## As3O3Br3 [P31m]
r2SCAN+D4 results
mean atomic volume: 27.4 Å³ per atom